First-principles data

formula; space group; case; functional; remark; result
zinc-blende gallium arsenide; F-43m, No. 216; zinc–vacancy defect pair (ZnGa–VAs); DFT-r2SCAN; the host may rearrange around Zn_Ga–v_As(-2); transition level ε(0/2−) measured from the VBM 0.87 eV
Y4PdGa12; Im-3m; (100) surface, ending in half a plane of Ga over Y4Ga2; DFT-r2SCAN; -; work function Φ 3.27 eV
ordered In1.5Ga0.5O3; R-3, No. 148; oxygen-site nitrogen (NO), site 18f at 0.02 0.2 0.4; r2SCAN with HSE06 band edges; further charges may be stable; "number of unpaired electrons in the +3 charge state 0.00; number of unpaired electrons in the 0 charge state 1; number of unpaired electrons in the -1 charge state 0.00"
CsIO3; R3m; (11-20) surface, ending in O over CsIO; DFT-r2SCAN; -; γ_surf 0.25 J m⁻²